Calculated properties

[LC-ωPBE-D3(BJ)/SMD//B3LYP-D4 with no outer waters] ligand substitution [Mo(H₂O)₆]³⁺ + C₂H₄NO₂⁻ → [Mo(C₂H₄NO₂)(H₂O)₄]²⁺ + 2 H₂O in water, ligand, in any protonation state: glycinate (remark: the same calculation in ωB97M-V/SMD missed its lab check; the method's mean absolute error on like measurements is 10.4 log units): log10 of the binding constant at 25 °C = 22.4
[r2SCAN+rVV10] rutile TiO₂ with 2 Ti replaced by Al and 1 oxygen vacancy in a supercell of 8 formula units, lowest arrangement found, (110) film strained 50% of the way to the lattice of IrO2, space group Cm, the ideal rutile cell's axes a ≤ b (remark: not checked against measurements; the film keeps a shear from its dopants' order; undoped rutile TiO2 comes out much too soft; includes local shifts around the defects): ionic polarization from formal charges = 14.9 μC/cm²
[r2SCAN] Ni₂Si (space group Pnma), Co2Si-type structure, axes b < a < c, in tension along [001], other stresses relaxed: transverse strain (along [100], at 1% tensile strain) = -0.5 %, transverse strain (along [100], at 2.5% tensile strain) = -1.1 %, transverse strain (along [100], at 5% tensile strain) = -1.9 %, transverse strain (along [100], at 7.5% tensile strain) = -2.7 %, transverse strain (along [100], at 10% tensile strain) = -3.2 %, transverse strain (along [100], at 12.5% tensile strain) = -3.6 %
[r2SCAN+rVV10] acetic acid adsorbed on fluorinated monoclinic ZrO2(001), with 7.5 bridging F per nm², coverage 0.93 per nm², intact: deformation energy of the surface = 0.31 eV, deformation energy of the adsorbate = 0.26 eV, interaction energy of the deformed adsorbate and surface = -2.15 eV, nonlocal dispersion term of the adsorption energy = -0.25 eV
[optB86b-vdW on r2SCAN geometries] MoP (space group P-6m2), dissolved Ag, rich limits set by the pure elements or spontaneous vacancies, ignoring other compounds (remark: the same calculation in r2SCAN missed its lab check): equilibrium activation energy of diffusion by P vacancies, from its most stable site (Mo-rich) = 3.49 eV, equilibrium activation energy of diffusion by P vacancies, from its most stable site (P-rich) = 6.92 eV
[r2SCAN] amorphous 1:2:1 indium-gallium-zinc oxide, O atom (bonded to 2 In and 2 Zn; 3.93 Å from the defect) at interstitial H (charge -1; as a hydroxyl; nearest metals Ga at 2.3 Å, Ga at 2.3 Å, Zn at 2.8 Å, Zn at 3.0 Å and In at 3.0 Å) (remark: not checked against measurements; a learned potential made the glass; metals trap two of the electrons, and in HSE06 such forms are almost never as stable as charge +1; includes a lasting rearrangement of the glass; without the cell's charged background, about 0.2 eV higher per unit of positive charge; with the core hole its sign may differ): initial-state O 1s binding-energy shift (relative to its element's mean in the defect-free film) = -0.36 eV, initial-state O 1s binding-energy shift (relative to the same atom without the defect) = 0.09 eV
[LAK ΔSCF on r2SCAN geometries] amorphous 4:1:1 indium-gallium-zinc oxide, O atom (neighbours Ga at 1.92 Å (which has 5 O), Ga at 1.95 Å (3 O), In at 2.19 Å (6 O), In at 2.28 Å (6 O); 3.08 Å from the defect) at an O vacancy with one H 3.2 Å away (charge -1; as H on metal; the missing O was bonded to 2 In, 1 Ga and 1 Zn; the metals nearest to the vacant site are Ga at 1.5 Å, In at 1.9 Å, In at 2.1 Å, Ga at 3.7 Å and In at 3.8 Å) (remark: not checked against measurements; a learned potential made the glass; it may ionize in a larger cell; metals trap two of the electrons, and in HSE06 such forms are almost never as stable as charge +1; includes a lasting rearrangement of the glass; without the cell's charged background, about 0.2 eV higher per unit of positive charge): core-level O 1s binding-energy shift (relative to its element's mean in the defect-free film) = 0.68 eV
[RPBE//rev-vdW-DF2] CH3CH2CH2CH adsorbed on Co/Si-terminated CoSi2(110) (remark: the same calculation in rev-vdW-DF2 missed its lab check): formation energy (against CH4(g) and H2(g)) = 3.35 eV
[G0W0@ωB97X-D3(BJ)//ωB97X-D3(BJ)] gaseous Y(NMe2)3, name: tris(dimethylamido)yttrium (remark: not checked against measurements): binding energy of occupied level 13 (counted from the highest, with levels of like energy grouped) = 26.5 eV, binding energy of occupied level 14 (counted from the highest, with levels of like energy grouped) = 31.2 eV
[HSE06] DB_N + F (N back-bonded to 2 Ga and 1 Al) near the Al₂O₃/Al₀.₂₅Ga₀.₇₅N(0001) interface, 1.3 Å into the Al0.25Ga0.75N from interface 2, the N face, (000-1), of Al0.25Ga0.75N against Al2O3 (remark: one site in one model; the site was built around H, so may be tight; a lower structure may be missing; the passivant doesn't stay bonded at the defect; the defect moves or rebonds away from this site; not checked against measurements): binding energy (positive if bound) relative to a free F atom (charge -1 before and after) = 2.56 eV, binding energy (positive if bound) relative to a free F atom (Fermi level at mid-gap of Al0.25Ga0.75N) = 2.56 eV, binding energy (positive if bound) relative to a free F atom (Fermi level at the CBM of Al0.25Ga0.75N) = 4.24 eV
[r2SCAN] Ru at the Σ9 (114)[1-10] symmetric tilt grain boundary in bcc W, substituting for W 2.0 Å from the boundary plane, one solute atom per 0.85 nm² (remark: this method missed its lab check): segregation energy from a substitutional site in bulk W (negative if bound) = -1.03 eV
[ωB97M-V//ωB97X-D3(BJ)] gas-phase dissociation LaCl2(OSiMe3) → LaCl(OSiMe3) + Cl (remark: not checked against measurements): bond dissociation energy at 0 K = 5.37 eV